formula & space group & case & method & remark & result & experiment \\
\hline
SiTe2 & Ibam & - & r2SCAN+D3(BJ) & - & density ρ 4.518 g/cc; average nearest-neighbor distance ⟨d$_{NN}$⟩ 2.522 angstrom; cell length a 6.775 angstrom; lattice parameter b 9.553 angstrom; lattice parameter c 6.435 angstrom; mean separation ⟨d⟩ between tellurium and its 2 closest neighbors 2.522 angstrom & SiTe2 (CdI2 type, P-3m1): density 4.39 g/cm³ (pycnometry) \\
Al$_2$Cu$_4$HfSr & P$\bar{6}$m2 & - & DFT (PBEsol) & - & intrinsic resistivity at 300 K 26 micro-ohm cm & - \\
GaIr$_2$YCa & Imm2 & +4.5% shear, axes [001] and [100] & PET-MAD-S 1.6 (machine-learned potential) & - & strain-induced change in total energy 5.192 meV atom⁻¹; shear stress 1.882 GPa & - \\
ordered Hf$_{0.5}$Ti$_{0.5}$GeO$_4$ & Cmmm & - & r2SCAN0 & - & calculated electronic band gap 4.2 eV & - \\
Nb$_2$HfN & P4/nmm & - & OFR2 & doubtful: the average over energy may be far from the value at the Fermi level itself, and can even change the other way & near-Fermi-level density of states (DOS, window half-width ≈ 0.2 eV) 0.808 states/eV per atom & - \\
InV$_3$C$_2$ & P6$_3$/mmc & - & HSE06 hybrid DFT & - & bulk modulus K 209 GPa & - \\
CZTSe (Cu$_2$ZnSnSe$_4$) & I$\bar{4}$2m & - & HISS & - & calculated electronic band gap 1.2 eV & Cu2ZnSnSe4 (kesterite): band gap 1.0 eV (direct) \\
Li$_2$RbAs & Fm$\bar{3}$m & - & revPBE0 & - & V/N 22 Å3/atom & - \\
Sn$_2$VS$_3$Se$_3$ & R3 & +2.4% (0001) biaxial strain, out-of-plane dimension fixed & rVV10 & without LO-TO splitting & top zone-centre optical mode 342 cm⁻¹ & - \\
SnHgCu$_2$Se$_3$Te & Cm & - & DFT (PBEsol) & - & near-Fermi-level density of states (DOS, window half-width ≈ 0.4 eV) 0.162 states/eV per atom & - \\
SrCsP & P4/nmm & - & DD-r2SCANH & - & calculated minimum direct energy gap 2.547 eV & - \\
PbLaKF$_6$ & P3 & - & SevenNet-0 (machine-learned potential) & - & Voigt–Reuss–Hill shear modulus 21.71 GPa; VRH-averaged elastic modulus E 56.35 GPa; single-crystal elastic constant C11 77.95 GPa; single-crystal elastic constant C12 37.91 GPa; single-crystal elastic constant C13 27.42 GPa; single-crystal elastic constant C33 77.71 GPa & - \\